K₃B₃O₄(OH)₄·2H₂O [Cmc2₁, orthorhombic]
functional: r2SCAN meta-GGA
remark: signs depend on the cell's orientation
electrooptic constant r33: -1.40 pm/V
electrooptic constant r42: 0.82 pm/V
electrooptic constant r23: 0.56 pm/V
electrooptic constant r13: 0.52 pm/V
electrooptic constant r51: 0.10 pm/V